HSE06+rVV10 on r²SCAN+rVV10 geometries gives one Ti atom on suspended single-layer 1H-MoS2 with a vacancy cluster of one Mo plus three nearest-neighbour S atoms, cut from the top face (adsorbed from above, 77-atom sheet supercell) an E_HOMO − E_vac (atom side) of -6.26 eV and a LUMO energy relative to the vacuum level on the atom's side of -5.31 eV.

HSE06+rVV10 on r²SCAN+rVV10 geometries gives one Mg atom on free-standing pristine monolayer 1T-PtSe2 (where it lands, in a periodic sheet of 48 atoms) an E_HOMO − E_vac (atom side) of -4.83 eV and a LUMO energy relative to the vacuum level on the atom's side of -3.75 eV.

HSE06+rVV10 on r²SCAN+rVV10 geometries gives one Bi atom on free-standing monolayer h-BN with a four-atom hole (one N and its three neighbours) (where it lands, in a periodic sheet of 68 atoms) an E_HOMO − E_vac (atom side) of -6.22 eV and a LUMO energy relative to the vacuum level on the atom's side of -4.58 eV.

HSE06+rVV10 on r²SCAN+rVV10 geometries predicts that Au (single atom) / free-standing pristine 1L 1H-MoS2 (adsorption site, 81-atom periodic sheet) has an E_HOMO − E_vac (atom side) of -5.22 eV and a LUMO energy relative to the vacuum level on the atom's side of -4.34 eV.

HSE06+rVV10 on r²SCAN+rVV10 geometries predicts that a single Sn adatom on free-standing monolayer h-BN with a six-atom ring vacancy (adsorption site, 66-atom periodic sheet) has an E_HOMO − E_vac (atom side) of -5.72 eV and a LUMO energy relative to the vacuum level on the atom's side of -3.41 eV.

HSE06+rVV10 on r²SCAN+rVV10 geometries predicts that one Nb atom on free-standing pristine monolayer 1T-ZrS2 (where it lands, in a periodic sheet of 48 atoms) has an E_HOMO − E_vac (atom side) of -5.61 eV and a LUMO energy relative to the vacuum level on the atom's side of -4.83 eV.

r²SCAN+rVV10 predicts that isolated platinum atom on a free-standing hexagonal BN monolayer with a single boron vacancy (adsorption site, 71-atom periodic sheet) has an E_HOMO − E_vac (atom side) of -4.36 eV and a LUMO energy relative to the vacuum level on the atom's side of -3.78 eV.

HSE06+rVV10 on r²SCAN+rVV10 geometries gives free-standing pristine monolayer h-BN, at 4% biaxial tension a HOMO level (vacuum level = 0) of -6.73 eV and a lowest unoccupied eigenvalue aligned to the vacuum level of -1.07 eV.

r²SCAN+rVV10 predicts that individual Pb atom on a substrate-free, vacancy-free h-BN single layer (adsorption site, 72-atom periodic sheet) has an E_HOMO − E_vac (atom side) of -3.91 eV and a LUMO energy relative to the vacuum level on the atom's side of -2.51 eV.

HSE06+rVV10 on r²SCAN+rVV10 geometries predicts that single Au atom on freestanding 1H-WSe2 monolayer with two adjacent Se column vacancies (four Se atoms missing) (adsorption site, 77-atom periodic sheet) has an E_HOMO − E_vac (atom side) of -5.20 eV and a LUMO energy relative to the vacuum level on the atom's side of -4.38 eV.

HSE06+rVV10 on r²SCAN+rVV10 geometries gives one In atom on free-standing monolayer 1H-MoS2 with a vacancy of one Mo and three of its S neighbours (cut from the upper face) (where it lands from above, in a periodic sheet of 77 atoms) an E_HOMO − E_vac (atom side) of -5.69 eV and a LUMO energy relative to the vacuum level on the atom's side of -4.71 eV.

HSE06+rVV10 on r²SCAN+rVV10 geometries predicts that one Ga atom on free-standing monolayer h-BN with a divacancy (where it lands, in a periodic sheet of 70 atoms) has an E_HOMO − E_vac (atom side) of -4.65 eV and a LUMO energy relative to the vacuum level on the atom's side of -2.69 eV.